With r2SCAN+rVV10, we obtain for a C atom (in C3H10NOSn; bonded to 3 H and N; one of 2 alike) of the adsorbed product of the step O-SnMe(NMe2)2* + H2O → O-SnMe(NMe2)(OH)* + HNMe2 (earlier: SnMe(NMe2)3 binds at O-H and loses NMe2 as HNMe2) on hydroxylated wurtzite ZnO(0001), with 5.6 bridging OH per nm² (coverage 0.92 per nm²) (remark: the slab has an unscreened polarization field; the product may have lower forms) a length of the shortest carbon–hydrogen bond of 1.09 Å, a max. C-H bond distance of 1.10 Å, an internuclear distance of the carbon-nitrogen bond of 1.46 Å and a z − z(top heavy atom of the adsorbate-free surface) of 1.3 Å.
Calculations on a C atom (in C4H10GaO3; bonded to 2 H, O and C) of the adsorbed product of the step O-GaEt2* + O3 → O-GaEt(CH2CH2-OOOH)* (earlier: GaEt3 binds at O-H and loses Et as C2H6) on α-cristobalite SiO2(101) with 4.9 single silanols per nm² (coverage 0.61 per nm²) with r2SCAN+rVV10 (remark: the product may have lower forms) yield a length of the shortest carbon–hydrogen bond of 1.09 Å, a max. C-H bond distance of 1.10 Å, an internuclear distance of the carbon-oxygen bond of 1.44 Å, a bond length d(C-C) of 1.52 Å and a z − z(top heavy atom of the adsorbate-free surface) of 1.9 Å.